First-principles data

With r2SCAN, we obtain for a free-standing 2D crystal of LaOAt an EA of 2.72 eV.
Calculations on a sheet of Zr2TiS6 with MS2 yield an EA of 5.54 eV.
Calculations on the (010) facet of monoclinic LiMnF4 (lithium manganese fluoride) [P21/c] (7.0 Å slab) with r²SCAN+rVV10 yield an EA of 5.76 eV.
Calculations on the (100) facet of orthorhombic Ag2GeS3 [Imm2] (3.8 Å slab) with PBEsol yield an EA of 3.91 eV.
With r2SCAN, we obtain for a free-standing 2D crystal of H2Cd2O3 an EA of 2.44 eV.
With r²SCAN+rVV10, we obtain for the (100) facet of tetragonal Ca4BiTe2I [I4/mmm] (15.8 Å slab) an EA of 2.74 eV.
With r²SCAN+rVV10, we obtain for the (11-20) facet of rhombohedral PdNiF6 (palladium nickel fluoride) [R-3] (4.9 Å slab) an EA of 7.44 eV.
Calculations on the (001) facet of orthorhombic BaNCOI [Pnma] (17.7 Å slab) with HSE06 yield an EA of 1.38 eV.
Calculations on the (010) surface of Sc2AlNbO7 [Cm] (4.4 Å film) with r2SCAN yield an EA of 1.97 eV.
Calculations on the (11-20) surface of ZnInAsTe [R3m] (8.6 Å film) with HSE06 yield an EA of 3.76 eV.
With r²SCAN+SOC, we obtain for the (11-20) facet of rhombohedral In5NAs3Sb [R3m] (4.2 Å slab) an EA of 3.71 eV.
With HSE06, we obtain for the (010) surface of MgZn3O4 [Cmcm] (7.8 Å film) an EA of 4.36 eV.
With PBEsol, we obtain for the (101) facet of tetragonal silver tantalate (AgTaO3) [P4/mbm] (8.0 Å slab) an EA of 4.32 eV.
Calculations on the (11-20) facet of rhombohedral KLi2As (potassium lithium arsenide) [R-3m] (11.0 Å slab) with HISS yield an EA of 2.86 eV.
With r²SCAN+D3(BJ), we obtain for a sheet of InGeTe3 [P-31m] (1 layer) an EA of 4.23 eV.
With mTASK, we obtain for a free-standing 2D crystal of PbFCl-type bismuth oxide bromide (1-layer) an EA of 3.83 eV.
Calculations on the (11-20) facet of hexagonal RbCaCO3F [P-6m2] (7.7 Å slab) with GAM yield an EA of 1.70 eV.
With optB88-vdW, we obtain for the (10-10) surface of BaSn2Te3 [P-3m1] (15.9 Å film) an EA of 3.94 eV.
Calculations on a free-standing 2D crystal of triclinic ordered SnS1.5Se0.5 [P-1] (1-layer) with r²SCAN+D3(BJ) yield an EA of 5.21 eV.
Calculations on the (10-10) surface of Na3Sr3Sb2Bi [P-62m] (7.1 Å film) with MS1 yield an EA of 2.50 eV.
Calculations on the (100) facet of tetragonal sodium zinc arsenate (NaZnAsO4) [I-4] (12.8 Å slab) with mBEEF yield an EA of 4.27 eV.
Calculations on a neutral S vacancy (site 1 of 4) in a sheet of Hf3PtS8 (36-atom cell) with r2SCAN yield an EA of 5.70 eV.
With r2SCAN, we obtain for the (100) facet of tetragonal KAuTe2 (potassium gold telluride) [P4/mbm] (4.0 Å slab) an EA of 3.98 eV.
Calculations on the (110) facet of orthorhombic CoAsO4 [Imma] (8.0 Å slab) with HSE06 yield an EA of 4.25 eV.
With HSE06, we obtain for the (100) facet of monoclinic lead metastannate (PbSnO3) [C2/m] (12.5 Å slab) an EA of 4.14 eV.
With PBEsol, we obtain for the (010) surface of KCaBrI2 [P21/m] (9.2 Å film) an EA of 2.25 eV.
With r²SCAN+rVV10, we obtain for a sheet of Ge2ZrF8 [C2/m] (1 layer) an EA of 2.31 eV.
Calculations on the (010) facet of orthorhombic HfTi2GeO8 [Immm] (9.7 Å slab) with HSE06 yield an EA of 5.25 eV.
With HSE06, we obtain for the (110) facet of monoclinic RbAg3Te2 (rubidium silver telluride) [C2/m] (8.7 Å slab) an EA of 2.66 eV.
With LDA, we obtain for the (010) facet of monoclinic Ag2CdGeSe3Te [Cm] (4.2 Å slab) an EA of 4.16 eV.
With PBEsol, we obtain for the (100) facet of orthorhombic InAl2AsSb2 [Imm2] (10.8 Å slab) an EA of 4.31 eV.
Calculations on the (110) facet of tetragonal ordered BeSe0.5Te0.5 [I-42d] (7.6 Å slab) with PBEsol+D3 yield an EA of 3.60 eV.